DFT results

Compound  System  Method  Remark  QCC C_Q for In-115 [MHz]  EFG asymmetry parameter η
a-InGaZnO₄ at a low density of 5.53 g/cm³  In atom (neighbours O at 2.03, 2.15, 2.15 and 2.31 Å; H at 1.81 Å; nearest metal Zn at 3.16 Å; 1.81 Å from the defect) at an O vacancy holding two H (charge 0; as two H on metals; the missing O was bonded to 2 In and 2 Zn; nearest metals In at 2.0 Å, Zn at 2.2 Å, In at 2.3 Å, Zn at 2.5 Å and Zn at 3.5 Å)  HSE06 on r2SCAN geometries  such values missed their lab check, which had only other elements; a learned potential made the glass  -249  0.69